First-principles data

When Cu₄ScMg (F-43m) is calculated with N12-SX, the DOS within ~0.4 eV of E_F is 0.372 states/eV per atom.

When AlCoIrSc (I-4m2) is calculated with vdW-DF3-opt1, the DOS within ~0.4 eV of E_F is 0.325 states/eV per atom.

When RhIrMo₂ (P4/mmm) is calculated with optPBE-vdW, the DOS within ~0.4 eV of E_F is 0.671 states/eV per atom and the ΔE_mix vs. P4/mmm MoIr and P4/mmm MoRh is -6.267 meV atom⁻¹.

We ran MS-B86bl on Bi₂PbCd (I-42d) and found that its DOS within ~0.4 eV of E_F is 0.279 states/eV per atom.

We ran BLYP on Co5Al (Amm2) and found that its DOS within ~0.4 eV of E_F is 1.187 states/eV per atom, its spin polarization near E_F is -59.44 % and its largest atomic spin magnetic moment is 1.371 Bohr magnetons.

When Mg2RhAl3 (P63/mmc) is calculated with LDA, the DOS within ~0.4 eV of E_F is 0.378 states/eV per atom.

When CrWV₂Ta₂ (P4mm) is calculated with HSE06, the DOS within ~0.4 eV of E_F is 0.851 states/eV per atom and the ΔE_mix vs. P4/mmm Ta₄WCr and P4/mmm V₄WCr is 17.25 meV atom⁻¹.

When SnAuSb (P2₁3) is calculated with BLYP (remark: doubtful), the DOS within ~0.4 eV of E_F is 0.429 states/eV per atom.

When Zr₂VS₆ (P-31m) is calculated with LDA, the DOS within ~0.4 eV of E_F is 0.480 states/eV per atom, the spin polarization near E_F is 67.57 % and the largest atomic spin magnetic moment is 0.942 Bohr magnetons.

When Cu2NiCo (P4/mmm) is calculated with LDA, the DOS within ~0.4 eV of E_F is 1.339 states/eV per atom, the spin polarization near E_F is -68.22 % and the largest atomic spin magnetic moment is 1.473 Bohr magnetons.

When La2Sc3P4As (Imm2) is calculated with r2SCAN, the DOS within ~0.4 eV of E_F is 0.116 states/eV per atom, the highest Γ-point phonon frequency of the simulation cell is 324.6 cm-1 and the ΔE_mix vs. Immm La₅P₄As and Immm Sc₅P₄As is 134.6 meV atom⁻¹.

We ran PBEsol on Al₂IrTi (Cmmm) (remark: doubtful: it relaxed to a cell whose proportions differ from the given one's by over 8%) and found that its DOS within ~0.4 eV of E_F is 0.632 states/eV per atom and its highest Γ-point phonon frequency of the simulation cell is 385.2 cm-1.